[r²SCAN] tetragonal Hg4SSeTe2 [P-42m, No. 111]: highest Γ-point phonon frequency of the simulation cell = 219.6 1/cm
[HSE06] trigonal Ba4B2O6BrCl [P3m1, No. 156]: highest Γ-point phonon frequency of the simulation cell = 1235 1/cm, formation energy referenced to the P-3m1 phases of Ba2BO3Br and Ba2BO3Cl = 1.748 meV/atom
[PBEsol] orthorhombic CaBaO2 [Pmma, No. 51]: highest Γ-point phonon frequency of the simulation cell = 505.1 1/cm
[r²SCAN] cubic NbRbF3 [Pm-3m, No. 221], on the lattice of RbVF3 (remark: doubtful: the cells may be in different spin or electronic states, so their differences needn't come from the stated change): highest Γ-point phonon frequency of the simulation cell = 598.5 1/cm
[PBEsol] CaGaAlSe4 [Cmcm]: highest Γ-point phonon frequency of the simulation cell = 382.6 1/cm
[HSE06] triclinic In2AgCuS2Se2 [P1, No. 1]: highest Γ-point phonon frequency of the simulation cell = 312.1 1/cm, formation energy referenced to the Cc phases of AgInSSe and CuInSSe = 5.780 meV/atom
[MACE-MPA-0 (machine-learned potential)] orthorhombic Sn3PbTe3Se [Amm2, No. 38] (remark: doubtful: the cells may differ in a second way, such as a distortion that only some of them made, so their differences needn't come from the stated change): highest Γ-point phonon frequency of the simulation cell = 121.7 1/cm
[MACE-MPA-0 (machine-learned potential)] tetragonal Ta2TiZrGe2 [I4mm, No. 107]: highest Γ-point phonon frequency of the simulation cell = 242.8 1/cm
[r²SCAN] ScSeO3Cl [P21/m]: highest Γ-point phonon frequency of the simulation cell = 880.1 1/cm
[MACE-MPA-0 (machine-learned potential)] tetragonal WO3 [P4/ncc], +2% biaxial strain in the (001) plane: highest Γ-point phonon frequency of the simulation cell = 1014 1/cm, strain energy = 11.53 meV/atom, mean in-plane stress (negative in compression) = 7.537 GPa
[r²SCAN] Cd2Hg2SSeTe2 [Cmm2]: highest Γ-point phonon frequency of the simulation cell = 245.8 1/cm, formation energy referenced to the P-42m phases of Cd4SSeTe2 and Hg4SSeTe2 = 4.417 meV/atom
[MACE-MPA-0 (machine-learned potential)] monoclinic GaSbTa2O8 [P2, No. 3]: highest Γ-point phonon frequency of the simulation cell = 803.5 1/cm
[PET-MAD-S 1.6 (machine-learned potential)] tetragonal YZn2Si2 [P4/mmm, No. 123]: highest Γ-point phonon frequency of the simulation cell = 467.0 1/cm
[MACE-MPA-0 (machine-learned potential)] monoclinic SnAlV2Ta2 [C2/m, No. 12]: highest Γ-point phonon frequency of the simulation cell = 414.8 1/cm, formation energy referenced to the Imma phases of TaVSn and TaVAl = -21.12 meV/atom
[r²SCAN] CuAg3O2 [C2/m]: highest Γ-point phonon frequency of the simulation cell = 605.9 1/cm
[r²SCAN] triclinic SnHf3Zn4O12 [P-1, No. 2]: highest Γ-point phonon frequency of the simulation cell = 750.9 1/cm
[HSE06+D3] monoclinic RuHfI4Br2 [C2/m, No. 12]: highest Γ-point phonon frequency of the simulation cell = 240.3 1/cm
[r²SCAN] monoclinic BiGaSe2 [C2/m, No. 12]: highest Γ-point phonon frequency of the simulation cell = 136.5 1/cm
[PET-OMAD-S+D3(BJ) (machine-learned potential)] monoclinic Hg3Se2S [Cm, No. 8]: highest Γ-point phonon frequency of the simulation cell = 269.5 1/cm
[PBEsol] CsRbSrSe2O8 [R3m]: highest Γ-point phonon frequency of the simulation cell = 884.6 1/cm
[HSE06] monoclinic Ga2MnS2O2 [C2, No. 5] (remark: not the ground state): highest Γ-point phonon frequency of the simulation cell = 627.0 1/cm, formation energy referenced to the I-4 phases of MnGa2S4 and MnGa2O4 = 40.87 meV/atom
[PET-OMAD-S+D3(BJ) (machine-learned potential)] orthorhombic Hg4Br3Cl3I2 [Fmm2, No. 42]: highest Γ-point phonon frequency of the simulation cell = 246.3 1/cm
[HSE06] rhombohedral CrAuS2 [R-3m, No. 166], -2% biaxial strain in the (10-10) plane: highest Γ-point phonon frequency of the simulation cell = 458.1 1/cm, largest on-site spin moment = 2.940 μB, strain energy = 11.47 meV/atom, mean in-plane stress (negative in compression) = -4.800 GPa
[PBEsol] orthorhombic MgCa2Te3 [Immm, No. 71]: highest Γ-point phonon frequency of the simulation cell = 239.6 1/cm